Task: estimate the HSE06 on r2SCAN+rVV10 geometries result for Sc-doped wurtzite GaN with Sc on 25% of cation sites (stress-free, one quasi-random Ga36Sc12N48 cell, uniform polarization reversal through the layered hexagonal structure).
Answer: calculated band gap (at the transition state) 2.81 eV

Q: What does PBEsol ΔSCF on HSE06 geometries give for a Ga atom (bonded to 5 O at 1.89 to 2.04 Å; 2.2 Å into the β-Ga2O3 from the interface) in a stack of non-crystalline SiO2 on the (010) plane of beta-phase Ga2O3 (remark: atoms' shifts narrowly missed their lab check; one small model of the interface)?
A: The core-level Ga 2p binding-energy shift (relative to the mean line inside the β-Ga2O3) is 0.42 eV, the initial-state part of the Ga 2p shift (relative to the mean line inside the β-Ga2O3) is 0.26 eV and the final-state (screening) part of the Ga 2p shift (relative to the mean line inside the β-Ga2O3) is 0.16 eV.

Q: What does DD-r2SCAN give for the S_C defect in 3C-SiC (in its lowest form at each charge) (remark: not checked against measurements)?
A: The relaxation volume (charge +2, Fermi level at the valence band top) is 9.5 Å³, the relaxation volume (charge +2, Fermi level at the conduction band bottom) is 8.9 Å³, the slope of the formation energy with tensile biaxial strain in the (001) plane (charge +2, Fermi level at the valence band top) is -187 meV/% and the slope of the formation energy with tensile strain under uniaxial stress along [110] (charge +2, Fermi level at the valence band top) is -99 meV/%.

Task: estimate the r2SCAN+rVV10 result for a regular Ge-O bond near the interface of GeO2 on Ge(001) (1.4 Å into the amorphous GeO2 from interface 1, total charge 0, reaction: Ge-O + HF → Ge-F + H-O) (remark: one path at one site in one model; may include a change elsewhere in the stack; the bonds that change differ from those named; the reactants have a lower arrangement; not checked against measurements).
Answer: energy of the initial state relative to the neutral site alone and HF in the gas -0.42 eV

Q: What does rev-vdW-DF2 give for the band of the rock of CH3 bonded to C (mixed with the C-C stretch of CH3 bonded to C; the lower in wavenumber of 2 such; one mode per cell) at the reacting site after the step OH* + EtSH → SEt* + H2O on hydroxylated m-HfO2(-111) with 2.3 terminal and 2.3 bridging OH groups per nm² (1.3 nm² cell) (remark: not checked against measurements; the product may have lower forms)?
A: The infrared intensity (per cell, field normal to the surface) is 0.6 km/mol.

Q: What does RPBE//rev-vdW-DF2 give for the reaction Mo(N(CH3)2)2(NH2)* → Mo(HN(CH3)2)(N(CH3)2)(NH)* on Mo/N-terminated β-Mo2N(001) (remark: this method puts whole depositions too far uphill)?
A: The reaction energy (each species adsorbed separately) is 0.22 eV.

Q: What does r2SCAN+rVV10//rev-vdW-DF2 give for the (101) surface of VAl3 (I4/mmm) (outer planes as cut: Al/Al/V/Al at depths of 0.0/0.9/1.7/2.6 Å, axes: 3.8 × 3.8 × 8.3 Å) (remark: not checked against measurements)?
A: The work function is 3.90 eV.

Task: estimate the RPBE//r2SCAN+rVV10 result for the reaction O-H* + O-Hf(NEtMe)3* → (O)2Hf(NEtMe)2* + HNEtMe (later ligand exchange; following O-H* + Hf(NEtMe)4 → O-Hf(NEtMe)3* + HNEtMe; the grafted Hf is bonded to one O and one OH of the surface) on α-cristobalite SiO2(101) with single silanols (one OH per surface Si) at 4.9 per nm² (1.63 nm² cell) (remark: not checked against measurements).
Answer: reaction energy (to the separated products) -1.20 eV, reaction energy (to the separated products, at the best site found) -1.35 eV, reaction energy (to the adsorbed products, before desorption) -0.29 eV and desorption energy of the gaseous product -0.91 eV

Task: estimate the HISS result for N on O's site in amorphous In-Ga-Zn oxide (In:Ga:Zn = 3:1:2) (at an O site originally bonded to Ga at 1.85 Å, Zn at 2.02 Å, Zn at 2.05 Å, In at 2.11 Å) (remark: a learned potential made the glass; not checked against measurements, and a related check on crystals missed; a single hole may be bound too weakly; one site in one model; includes a lasting rearrangement of the glass).
Answer: effective correlation energy U -0.33 eV

Task: estimate the PBEsol on HSE06 geometries result for the N_O defect in rutile GeO2 (charge +2, spin 1/2, about C1 symmetry, nucleus: O with 3 Ge at 1.89 to 1.92 Å, 2.34 Å from the atom with the most spin) (remark: this charge is never the stable one).
Answer: isotropic ¹⁷O hyperfine coupling a -7.80 MHz, axial ¹⁷O hyperfine coupling b (A∥ = a + 2b) -19.3 MHz, quadrupole coupling eQVzz/h of ¹⁷O 6.62 MHz and net spin on the atom (in its Voronoi cell) 0.112 electrons

Task: estimate the HSE06 result for the (Ge_Si + O_i) complex in beta-Si3N4 (P6_3/m) (charge -1, spin 1/2, about C1 symmetry, nucleus: N with 2 Si at 1.71 to 1.78 Å and 1 Ge at 1.82 Å, 2.17 Å from the atom with the most spin) (remark: this charge is never the stable one; the sign means little, as η is near 1).
Answer: quadrupole coupling eQVzz/h of ¹⁴N 1.60 MHz and field-gradient asymmetry η 0.95

Task: estimate the r2SCAN result for a Zn atom (bonded to 5 O; 3.85 Å from the defect) at an O vacancy holding one H (charge +1; as H on metal; the missing O was bonded to 2 Ga and 1 Zn; nearest metals Zn at 1.9 Å, Ga at 1.9 Å, Ga at 1.9 Å, Ga at 3.2 Å and Ga at 3.4 Å) in amorphous indium gallium zinc oxide with an atomic ratio of In:Ga:Zn = 1:1:4 (remark: not checked against measurements; a learned potential made the glass; without the cell's charged background, about 0.2 eV higher per unit of positive charge; with the core hole its sign may differ).
Answer: initial-state Zn 1s binding-energy shift (relative to its element's mean in the defect-free film) -0.58 eV and initial-state Zn 1s binding-energy shift (relative to the same atom without the defect) 0.00 eV

Q: What does ωB97M-V//ωB97X-D3(BJ) give for gaseous Ta(NtBu)(OH)2 (name: (tert-butylimido)dihydroxotantalum)?
A: The Ta 5d share of the orbital emptied by vertical ionization is 63 %, the Ta 6s share of the orbital emptied by vertical ionization is 34 % and the root-mean-square radius of the orbital emptied by vertical ionization is 1.5 Å.

Q: What does HSE06 give for O_i in a-In-Ga-O (In:Ga = 1:5) (at a site where it rests at charge 0 as a peroxide ion, with O bonded to Ga at 1.97 Å, Ga at 2.01 Å, and O bonded to Ga at 1.95 Å, In at 2.23 Å) (remark: a learned potential made the glass; not checked against measurements, and a related check on crystals missed; the RPA puts such levels lower in energy; one site in one model)?
A: The transition level below conduction band (0/-2) is 1.07 eV.

Task: estimate the LAK result for F on O's site in a stack of amorphous SiO2 between Ru(0001) electrodes with 1.1 more O per nm² (2.4 Å from the electrode's outer plane at interface 1, at a site bonded to 1 Ru + 1 Si, 10.5×10¹³ per cm²) (remark: one site in one model; only its sign was checked against measurements).
Answer: shift of the electron barrier (positive if the effective work function rises) -0.47 eV

Task: estimate the HSE06//r2SCAN+rVV10 result for Cl/AlN(10-10) with 2.2 Cl atoms nm⁻² adsorbed on the originally clean surface (0.93 nm² cell).
Answer: shift of the vacuum level from the unmodified surface (against the potential deep in the slab) 0.63 eV

Task: estimate the r2SCAN result for polar o-ZrO2 co-doped on the cation sublattice with Y (12.5%) and Nb (12.5%) (stress-free, one quasi-random Zr24Y4Nb4O64 cell) (remark: not checked against measurements).
Answer: lattice constant a 5.304 Å, lattice constant b 5.087 Å and lattice constant c 5.118 Å

Q: What does PBEsol ΔSCF on HSE06 geometries give for an Al atom (bonded to 4 O at 1.72 to 2.02 Å; 1.8 Å from the defect's centre; 1.6 Å into the amorphous Al2O3 from the interface) at an O vacancy (charge 0; 1.9 Å into the amorphous Al2O3 from the interface) in a stack of amorphous HfO2 film on amorphous Al2O3 (remark: atoms' shifts narrowly missed their lab check; one small model of the interface; the frozen core made Al's shifts 12% off in test molecules)?
A: The core-level Al 2p binding-energy shift (relative to the mean line inside the amorphous Al2O3 without the defect) is -1.03 eV, the initial-state part of the Al 2p shift (relative to the mean line inside the amorphous Al2O3 without the defect) is -0.45 eV and the final-state (screening) part of the Al 2p shift (relative to the mean line inside the amorphous Al2O3 without the defect) is -0.58 eV.

Task: estimate the r2SCAN+rVV10 result for Ga-doped wurtzite Al0.75Sc0.25N with Ga on 16.7% of cation sites ((0001) film at +3% biaxial strain, one quasi-random Al28Sc12Ga8N48 cell).
Answer: density 3.732 g/cm³, effective polar phonon frequency (perpendicular to c) 569 cm-1 and effective polar phonon frequency (along c) 458 cm-1

Q: What does r2SCAN + T-matrix and Boltzmann transport give for the Zn_i defect in zinc-blende GeSi (ordered model, neutral, 1e20 defects/cm³) (remark: this method missed its lab check; the real, disordered material conducts heat much less well)?
A: The lattice thermal conductivity at 200 K is 68.0 W/(m K), the lattice thermal conductivity at 400 K is 39.2 W/(m K) and the lattice thermal conductivity at 600 K is 29.4 W/(m K).

Q: What does ωB97M-V/SMD//B3LYP-D4 give for In-N bond breaking by HF(aq) in InN modeled as an InCl2(H2O)-NH2 cluster (3 further explicit waters, etchant at 1 mol/L, a path on which the metal first binds the new group) (remark: this method missed its lab check; the metal has fewer neighbors than in many solids, so may react far more easily than its film; the metal may hold too few waters; ωB97M-V's barriers on metals are below measured ones)?
A: The Gibbs energy barrier at 25 °C (largest rise from the reactants or any minimum reached first) is 60.7 kJ/mol and the log10 of the Eyring rate per bond in s⁻¹ (25 °C, 1 mol/L of etchant) is 2.2.

Q: What does B2GP-PLYP-D3(BJ)//ωB97X-D3(BJ) give for the gas-phase ion-pair formation e⁻ + Ru(allyl)2(CO)2 → Ru(allyl)(CO)2⁻ + allyl⁺ + e⁻ (remark: not checked against measurements)?
A: The thermochemical threshold energy at 0 K is 8.47 eV.

Q: What does r2SCAN+SOC give for Ti2SnC MAX phase (P63/mmc) (r2SCAN structure)?
A: The mean Fermi velocity is 5.68 ×10⁵ m/s.

Task: estimate the HSE06 result for interstitial O in a stack of orthorhombic Hf0.5Zr0.5O2 between TiN(111) electrodes (1.2 Å from the electrode's outer plane at interface 2, 6.3×10¹³ per cm²) (remark: one site in one model; the oxide holds a little charge at the Fermi level; run without spin; only its sign was checked against measurements).
Answer: shift of the electron barrier (positive if the effective work function rises) -0.01 eV

Task: estimate the r2SCAN-D4//ωB97X-D3(BJ) result for the gas-phase dissociative ionization e⁻ + HfCl3(NHMe) → HfCl3⁺ + NHMe + 2 e⁻ (remark: not checked against measurements).
Answer: thermochemical threshold energy at 0 K 12.01 eV

Q: What does LAK give for beta-LiSn (r2SCAN structure)?
A: The ballistic conductance per area (across the (001) plane) is 0.379 ×10¹⁵ S/m², the ballistic conductance per area (across the (100) plane) is 0.373 ×10¹⁵ S/m², the ballistic conductance per area (across the (110) plane) is 0.395 ×10¹⁵ S/m², the ballistic conductance per area (across the (101) plane) is 0.375 ×10¹⁵ S/m² and the ballistic conductance per area (across the (111) plane) is 0.395 ×10¹⁵ S/m².

Q: What does ωB97M-V/SMD//B3LYP-D4 give for the second intermediate in the aqueous cleavage of the Si-O bond of Si(OH)2F-OSiH3 (a cluster model of SiO2) by acid hydrolysis with H3O⁺ (3 further explicit waters, etchant at 1 mol/L, associative path; at this point: adduct)?
A: The Si-O Wiberg bond order (bond to the leaving group) is 0.37, the intrinsic atomic orbital charge on the central Si is 1.94 e and the intrinsic atomic orbital charge on the leaving O is -0.83 e.

Q: What does r2SCAN give for the (C_As + H_i) complex in ZB GaAs (charge 0, C3v symmetry, atom: the defect's C, with 1 H and 3 Ga as neighbours)?
A: The on-site force constant (stiffest axis, with all other atoms held) is 32.7 eV/Å², the on-site force constant (middle axis, with all other atoms held) is 15.1 eV/Å² and the on-site force constant (softest axis, with all other atoms held) is 15.1 eV/Å².

Q: What does PBEsol give for perovskite SrHfO3 with 1 Mg for Sr in 8 formula units (stress-free, space group Pm, pseudocubic axes a ≤ b ≤ c) (remark: the same calculation in r2SCAN+rVV10 missed its lab check)?
A: The soft-mode frequency along a is 90 cm-1, the soft-mode frequency along b is 187 cm-1, the soft-mode frequency along c is 183 cm-1, the soft-mode share of the ionic permittivity along a is 0.12, the soft-mode share of the ionic permittivity along b is 0.25 and the soft-mode share of the ionic permittivity along c is 0.15.

Task: estimate the PBEsol on rescaled r2SCAN geometries (VASP) result for Mo on Sc's site at the coherent twin boundary on (111) in Al3Sc (Pm-3m) (a mirror twin) (remark: not checked against measurements; the reference site may not be converged).
Answer: segregation energy (on the site nearest the fault plane, negative if bound) 0.018 eV and segregation energy (on the lowest site near the fault, negative if bound) -0.107 eV

Task: estimate the transition-state theory on r2SCAN+rVV10 result for bis(cyclopentadienyl)dimethylhafnium adsorbed on a full inhibitor layer of pyridine (bound by pyridine → pyridine*; 2.5 per nm²), less one molecule per cell, on bare Ru(0001) slab (1.57 nm² cell) (remark: not checked against measurements; with estimated vibrations).
Answer: Arrhenius activation energy of molecular desorption (250 °C) 1.82 eV, log10 of the prefactor of molecular desorption in s⁻¹ (250 °C) 20.3, log10 of the rate constant of molecular desorption in s⁻¹ (150 °C) -1.4, log10 of the rate constant of molecular desorption in s⁻¹ (250 °C) 2.8 and log10 of the rate constant of molecular desorption in s⁻¹ (350 °C) 5.6

Q: What does HSE06 (relaxed in HSE06) give for V_O defect in amorphous Ga-Zn oxide, Ga/Zn = 2/1 (168-atom sample no. 7, Fermi level at the conduction band minimum, against ½O2) (remark: a learned potential made the glass; not checked against measurements; corrected for the glass's own relaxation)?
A: The lowest formation energy plus long-range migration barrier (charge +2) is 4.80 eV.